Calculated properties

(0001)-oriented α-Al₂O₃ with a hydroxylated surface, 15.3 bridge-bonded OH per nm², reaction O-H* + O-TaCl4* → (O)2TaCl3* + HCl (later ligand exchange; following O-H* + TaCl5 → O-TaCl4* + HCl; the grafted Ta is bonded to one O and two OH of the surface), cell cross-section 1.37 nm² parallel to the surface
functional: r²SCAN+rVV10
zero-point correction to the activation barrier: -0.12 eV
zero-point correction to the reaction energy (to the separated products): -0.17 eV

aqueous half-reaction [Ir(NH3)4(H2O)2]⁴⁺ + e⁻ ⇌ [Ir(NH3)4(H2O)2]³⁺
functional: ωB97M-V/SMD//B3LYP-D4 with 12 explicit outer waters
remark: the method's mean absolute error on like measurements is 0.19 V; a structure keeps a stray imaginary mode; a species often fell apart among outer waters
standard reduction potential vs SHE: 2.22 V

all-amorphous HfO₂-on-InGa₃Zn₂O₈ stack, In atom (bonded to 4 O at 2.05 to 2.07 Å; 3.0 Å from the defect's centre; 5.4 Å into the amorphous InGa3Zn2O8 from the other interface) at an O vacancy with added 2 H (charge +4; 6.2 Å into the amorphous InGa3Zn2O8 from the interface) in a stack
functional: PBEsol ΔSCF on HSE06 geometries
remark: atoms' shifts narrowly missed their lab check; one small model of the interface; includes a wider rearrangement of the stack; atoms move off their sites; the passivant doesn't stay bonded at the defect
core-level In 3d binding-energy shift (relative to the mean line inside the amorphous InGa3Zn2O8 without the defect): 0.90 eV
initial-state part of the In 3d shift (relative to the mean line inside the amorphous InGa3Zn2O8 without the defect): 0.96 eV
final-state (screening) part of the In 3d shift (relative to the mean line inside the amorphous InGa3Zn2O8 without the defect): -0.06 eV

bond-breaking step MoCl₅* → MoCl₄* + Cl* on boron-precovered molybdenum (321), 16.2 B nm⁻², 1.11 nm² of surface per periodic cell
functional: harmonic transition-state theory on r²SCAN+rVV10//rev-vdW-DF2
remark: the same calculation in rev-vdW-DF2 missed its lab check on clean surfaces' barriers; it may split as it lands; the search may have missed a lower arrangement of the layer; may be too fast, as any rise to the separated fragments isn't counted
log10 of the forward rate constant in s⁻¹ (200 °C): 10.7
log10 of the forward rate constant in s⁻¹ (300 °C): 11.1
log10 of the forward rate constant in s⁻¹ (400 °C): 11.3

RuTi (Pm3̄m, #221), Be incorporated on the Ti sublattice (Be_Ti), element-rich limits at μi = μi(pure element) or where a vacancy formation energy reaches zero, other compounds neglected
functional: optB86b-vdW on r²SCAN geometries
remark: not checked against measurements; may not be converged with the cell's size
solution energy (Ru-rich, Be from bulk Be): -0.67 eV
solution energy (Ti-rich, Be from bulk Be): 0.85 eV

Ti (titanium) (P6₃/mmc, #194), He in an interstitial position (Heᵢ), alternative low-energy site, He coordinated by 4 Ti, 1.65 Å from the nearest ideal Ti position
functional: r²SCAN+rVV10 on rescaled r²SCAN geometries
remark: not checked against measurements
relative energy (above r2SCAN's most stable site, which has He next to 3 Ti; without zero-point energy): 0.21 eV

short-circuited Pt/o-Hf₀.₅Zr₀.₅O₂/Pt heterostructure (polar Pca2_1 phase, all layers (111)-oriented), 6 cation planes thick, ordered alloy, fcc Pt strained to fit the film, abrupt single-domain model, polarization counted from cubic fluorite, polarized from bottom to top, with one O vacancy just above cation plane 5 from the bottom (by its place in the cubic fluorite), on a site that is threefold in the bulk, one per 45 Å², neutral cell
functional: LDA on r²SCAN+rVV10 geometries
remark: not checked against measurements; an electrode reconstructed; the vacancy moved to another sort of site, and these values are for that one
vacancy formation energy (relative to O2 at 0 K, uncorrected): 3.36 eV

bare MgO(100), ordered monolayer of the sulfonic acid C4H10O3S (R-SO3H → RSO3* + H*, R = butyl, H* on a surface anion)
functional: r²SCAN+rVV10 on rev-vdW-DF2 geometries
remark: not checked against measurements; a small difference, which magnifies errors
reaction energy per added molecule (on going from 3.25 to 3.79 per nm², negative if favourable): -0.2 eV
reaction energy per added molecule (on going from 3.79 to 4.55 per nm², negative if favourable): -3.7 eV

the reaction HfNBr3* + H* → HfNBr2* + HBr* on Hf/N-terminated HfN(100)
functional: harmonic transition-state theory on rev-vdW-DF2
remark: this method missed its lab check on barriers; freeing the products takes more than this barrier; a much lower path may exist; the path's real top is probably higher; only an estimate, as no saddle converged; a reactant or product has no intact minimum
log10 of the forward rate constant in s⁻¹ (200 °C, per site at unit coverages): -15.2
log10 of the forward rate constant in s⁻¹ (300 °C, per site at unit coverages): -10.2
log10 of the forward rate constant in s⁻¹ (400 °C, per site at unit coverages): -6.8

amorphous phase of In-Ga-Zn-O with 1:2:1 cation stoichiometry, Ga atom (neighbours O at 1.79, 1.84 and 1.91 Å; H at 1.61 Å; nearest metal Ga at 2.82 Å; 1.61 Å from the defect) at an O vacancy holding one H (charge +1; as H on metal; the missing O was bonded to 1 In and 2 Ga; nearest metals Ga at 1.9 Å, In at 2.1 Å, Ga at 2.4 Å, Zn at 2.8 Å and In at 3.6 Å)
functional: LAK on r²SCAN geometries
remark: such values missed their lab check; a learned potential made the glass
quadrupole coupling C_Q of ⁷¹Ga: 20.0 MHz
field-gradient asymmetry η: 0.78

Zn(C₂H₅)₂(a) → Zn(C₂H₅)(a) + C₂H₅(a) on chlorine-precovered iridium (111) at 6.8 Cl nm⁻², 1.03 nm² of surface per periodic cell
functional: rev-vdW-DF2
remark: this method missed its lab check on clean surfaces' barriers; the saddle is mainly another motion than the bond's breaking
energy of the transition state relative to the gas-phase reactant: -1.19 eV
energy of the transition state less that on the clean surface, both relative to the gas: 0.64 eV

β-Si3N4(0001) with 6.0 NH2 and 6.0 NH per nm², band of the symmetric N-H stretch of weakly hydrogen-bonded NH2 bonded to Si (one mode per cell) at the reacting site after the step N-H* + Hf(NMe2)4 → N-Hf(NMe2)3* + HNMe2, 1.5 nm² cell
functional: rev-vdW-DF2
remark: the product may have lower forms
mean length of the stretching bonds: 1.020 Å

AlAs (aluminium arsenide) (F4̄3m, #216), Cu_i at the 90° As-core Shockley partial, Burgers vector 1/6⟨112⟩, line along ⟨110⟩, glide plane (111), core structure: glide set, with the double-period reconstruction, one defect per 16.1 Å of line
functional: HSE06 on r²SCAN geometries
remark: not checked against measurements; includes the potential of a charged line, which depends on the cell
transition level above the bulk valence band (-1/-3, at the core): 1.08 eV

Ge(110), with one H on each top Ge atom, etch step Cl2(g) → Cl (on a further Ge) + Cl (on the site's own Ge and its neighbour Ge), with the surface's Ge-Ge and Ge-Ge (the named bond) parted (the first reaction of Cl2 near the Ge-Ge chain bond of (*Ge)(*GeH)2GeCl), 1.36 nm² cell
functional: r²SCAN+rVV10
Cl-Cl distance at the transition state (a bond that the reaction breaks): 2.34 Å

the gas-phase dissociative electron attachment e⁻ + Si(iBu)Cl3 → Si(iBu)Cl2 + Cl⁻
functional: CCSD(T)//ωB97X-D3(BJ)
remark: not checked against measurements
thermochemical threshold energy at 0 K: 1.25 eV

Si diffusion along the Rh(111)/β-Si₃N₄(0001) coincidence interface, 25:3 surface unit cells, twist angle 30°, in-plane strain in Si₃N₄ of 2% and 2%
functional: PBEsol
remark: the same calculation in r2SCAN missed its lab check; an idealized interface
energy of the substitutional Si above the most stable state of Si there: 0.00 eV
energy of the pair of substitutional Si and a vacancy on Rh sites above the most stable state of Si there: 0.92 eV
energy of the Si interstitial or interstitialcy above the most stable state of Si there: 0.97 eV

Ta₂AlC (P6₃/mmc, #194), interstitial Cl diffusion, direction of maximum diffusivity, lying in (001), in 1 bar HCl + 1 bar H₂, extrapolated from the dilute limit ignoring compound formation
functional: RPBE + harmonic transition-state theory on rescaled r²SCAN geometries and vibrations
remark: not checked against measurements
log10 of the permeability in atoms/(m s) (100 °C): -58.8
log10 of the permeability in atoms/(m s) (400 °C): -24.9
log10 of the permeability in atoms/(m s) (800 °C): -9.1

the transition state of the gas-phase protolysis Ti(CH3CH(CH3)O)4 + CH3OH → Ti(CH3CH(CH3)O)3(CH3O) + CH3CH(CH3)OH, singlet path
functional: ωB97X-D3(BJ)
Ti-O distance (breaking bond): 2.08 Å
Ti-O Mayer bond order (breaking bond): 0.56
H-O distance (breaking bond): 1.21 Å
H-O Mayer bond order (breaking bond): 0.45
Ti-O distance (forming bond): 2.05 Å
Ti-O Mayer bond order (forming bond): 0.58

Zr (P63/mmc), Ru on Zr's site at the prismatic ⟨a⟩ edge dislocation, Burgers vector 1/3⟨11-20⟩, line along [0001], glide plane (1-100), one defect per 10.2 Å of line
functional: PBEsol
distance from Ru to its nearest atom (at the core): 2.56 Å
Löwdin charge of Ru (at the core): 0.04 e
distance of its best site from the core's centre: 1.6 Å
excess Voronoi volume of its best site in the clean core: -4.2 %

AlN (aluminium nitride), vanadium incorporated on the Al sublattice, charge 0, spin 1, about C3v symmetry, nucleus: Al with 4 N at 1.88 to 1.90 Å, 3.05 Å from the atom with the most spin, mean of 3 alike
functional: PBEsol on HSE06 geometries
remark: the isotropic part lacks core polarization
isotropic ²⁷Al hyperfine coupling a: 11.2 MHz
axial ²⁷Al hyperfine coupling b (A∥ = a + 2b): 0.79 MHz

Si₂H₆* → SiH₃SiH₂* + H* step on a NiSi(111) slab with Ni/Si termination and 1.9 Me-amd per nm² already adsorbed, 1.54 nm² cell, Me-amd: N,N'-dimethylacetamidinate
functional: RPBE//rev-vdW-DF2
remark: the layer rearranges into a higher form than its reference, and a lower one may exist; the search may have missed a lower arrangement of the layer; getting through the layer probably has a higher barrier; it binds differently on the clean surface; the clean surface's cell may differ in width; the clean surface's value is doubtful
energy of the transition state less that on the clean surface, both relative to the gas: 0.72 eV

4H-SiC (P63mc), interstitial Ni, 4H polytype, charge 0
functional: r2SCAN
remark: such values missed their lab check
initial-state C 1s binding-energy shift from the perfect crystal (mean over 4 atoms 2.0 Å from the defect's centre): 0.43 eV
initial-state C 1s binding-energy shift from the perfect crystal (mean over 5 atoms 3.6 Å from the defect's centre): 0.03 eV

free-standing (100) slab of polar orthorhombic (Pca21) HfO₂ with 6 cation layers, polar axis [001], HCl-covered surfaces (2 HCl/25 Å² each)
functional: one-shot HSE06 on r²SCAN+rVV10 orbitals and geometries
remark: not checked against measurements; the bare film is only metastable
energy change from the bare film (per HCl taken up, negative if favorable): -1.138 eV

HfZrO₄ (hafnium zirconate) (Pc, #7), Ta–H defect pair (Ta_Hf–Hᵢ), polar orthorhombic phase, Hf and Zr in alternate (001) planes, charge -1, spin 1/2, about C1 symmetry, nucleus: O with 1 Hf at 2.09 Å, 1 H at 2.10 Å, 2 Zr at 2.10 to 2.43 Å and 1 Ta at 2.20 Å, 2.2 Å from the atom with the most spin
functional: r²SCAN on HSE06 geometries
quadrupole coupling eQVzz/h of ¹⁷O: -1.55 MHz
net spin on the atom (in its Voronoi cell): 0.040 electrons